Crystal & Symmetry & Theory & Superconducting temperature at other mu star (0.10) [K] & Superconducting temperature at other mu star (0.16) [K] \\
\hline
AlTi$_4$N$_3$ MAX phase & - & r2SCAN meta-GGA & 0.00 & 0.00 \\
B19 MoIr & Pmma & r2SCAN meta-GGA & 3.5 & 1.2 \\
rock-salt SnAs & - & r2SCAN meta-GGA & 2.5 & 0.92 \\
Zr$_2$InN & P6$_3$/mmc & r2SCAN meta-GGA & 1.2 & 0.20 \\
NiCuAuZn & Pmmm & PBEsol with spin–orbit coupling & 0.00 & 0.00 \\
B2 LaMg & - & r2SCAN meta-GGA & 2.5 & 1.1 \\
D022-TiGa$_3$ & - & r2SCAN meta-GGA & 0.00 & 0.00 \\
Sc$_8$Te & P$\bar{6}$2m & PBEsol with spin–orbit coupling & 0.24 & 0.00 \\
Hf$_2$GaC & P6$_3$/mmc & r2SCAN meta-GGA & 0.00 & 0.00 \\
LaCuSb$_2$ & P4/nmm & r2SCAN meta-GGA & 1.2 & 0.38 \\
ThAu$_2$ & P6/mmm & r2SCAN meta-GGA & 0.28 & 0.00 \\
BaBi$_3$ & Pm$\bar{3}$m & PBEsol with spin–orbit coupling & 5.5 & 4.2 \\